compound; symmetry; case; theory; remark; result
monoclinic Ba2SrTaO6; C2/m, No. 12; -; HSE06; -; theoretical VBM–CBM gap 0.00 eV
hexagonal CaAlAsO; P63mc, No. 186; -; PBEsol; -; V/N 18.3 Å³/atom
(100) orthorhombic CrAsTe surface; Pca21, No. 29; 9.4 Å thick film; r2SCAN; -; E_vac − E_CBM 4.87 eV
(11-20) hexagonal PtPd5 surface; P-6m2, No. 187; 4.1 Å thick film; r2SCAN+SOC; -; density of electronic states g(E) within roughly 0.2 eV on either side of the Fermi level 2.300 states/eV per atom
Ru3Ir2Ni; P3m1; -; PBEsol; -; "C33 600.5 GPa; C44 117.8 GPa; νH 0.294; longitudinal wave velocity of the polycrystalline aggregate 5.933 km s⁻¹; transverse sound velocity vt of the polycrystalline aggregate 3.204 km s⁻¹; θD^el 450.6 K"
ZrSe2; R-3m; -; r2SCAN+D3(BJ)-ATM; -; hole effective mass (harmonic mean over directions) 0.285 m0
tetragonal Au12Ag3Cu; P4/mmm, No. 123; neutral Ag self-interstitial, supercell size: 32 atoms; r2SCAN+SOC; -; density of electronic states g(E) within roughly 0.4 eV on either side of the Fermi level 0.266 states/eV per atom
monoclinic TlCdFBr2; P21/m, No. 11; two-dimensional crystal, 1-layer slab; LDA; -; theoretical min. direct gap 3.349 eV
monoclinic CaCu12; C2/m, No. 12; neutral Cu vacancy (site 3 of 3), Ca-rich environment, 26 atoms per supercell; HSE06; doubtful: it includes the strain energy of another functional's geometry; E_form 0.84 eV
BaPtZn; P63/mmc; -; PBEsol; -; B0 60 GPa
(100) tetragonal MoCr4 surface; I4/m, No. 87; 12.9 Å thick film; MS0; doubtful: it includes the strain energy of another functional's geometry; surface formation energy 3.44 J/m2
YSc2InN4; Imma; -; r2SCAN; -; formation enthalpy -1.56 eV per atom
cubic V3Cu; Pm-3n, No. 223; Mo-for-vanadium substitution, sublattice concentration 1/24; PBEsol; -; "density of electronic states g(E) within roughly 0.4 eV on either side of the Fermi level 1.355 states/eV per atom; spin polarization near EF 3.30 %; M_tot per cell 4.919 Bohr magnetons; largest local magnetic moment (spin contribution) 0.184 Bohr magnetons"
cubic Rb2VBr6; Fm-3m, No. 225; neutral interstitial Xe, supercell size: 36 atoms; PBEsol; -; "density of electronic states g(E) within roughly 0.4 eV on either side of the Fermi level 0.421 states/eV per atom; spin polarization near EF 99.64 %; M_tot per cell 6 Bohr magnetons; largest local magnetic moment (spin contribution) 1.529 Bohr magnetons"
(010) monoclinic Sr2Ag2In surface; C2/c, No. 15; 12.2 Å thick film; LDA; -; surface formation energy 1.03 J/m2
(11-20) trigonal LaIrCoO6 surface; P312, No. 149; 5.0 Å thick film; PBEsol; doubtful; surface formation energy 1.15 J/m2
rhombohedral CaGe2As2; R-3m, No. 166; two-dimensional crystal, 2-layer slab; r2SCAN; -; E_vac − E_CBM 3.71 eV
YSc4AlN6; C2/m; (100) surface, 4.7 Å film; LDA; -; vacuum work function 3.45 eV
hexagonal perovskite Ba5Ta4O15; -; Br-for-O substitution (site 3 of 3), sublattice concentration 1/15; r2SCAN; -; "unit-cell edge length a 6.023 Å; lattice constant c 12.12 Å; avg. dopant–NN distance 2.564 Å; volume change per atom 7.429 %"
hexagonal Sc4P3Te; P63/mmc, No. 194; Ta-for-Sc substitution (3-fold site), dopant: Ta, 12.5%; r2SCAN+SOC; -; density of electronic states g(E) within roughly 0.4 eV on either side of the Fermi level 0.326 states/eV per atom
monoclinic Pt3Si; C2/m, No. 12; Fe-for-Pt substitution (site 1 of 3), dopant: Fe, 16.7%; r2SCAN; doubtful: this method may have relaxed the cell to another structure than the given one; "density of electronic states g(E) within roughly 0.4 eV on either side of the Fermi level 0.476 states/eV per atom; spin polarization near EF -30.02 %; M_tot per cell 3.04 Bohr magnetons; largest local magnetic moment (spin contribution) 3.041 Bohr magnetons"
tetragonal Ga2Al2B3As7; I-4m2, No. 119; -; PBEsol; -; "C13 60.57 GPa; C33 171.4 GPa; C44 67.82 GPa; νH 0.237; empirical-model Hv 8.817 GPa"
ZrSHCl; R3m; sheet, 1 layer; rev-vdW-DF2; -; formation enthalpy -1.43 eV per atom
rhombohedral Ti8C4N3O; R-3m, No. 166; neutral Ti vacancy (next to 3 C and 3 N), supercell size: 32 atoms, reference: pure elements; OFR2; doubtful: it includes the strain energy of another functional's geometry; E_form 5.86 eV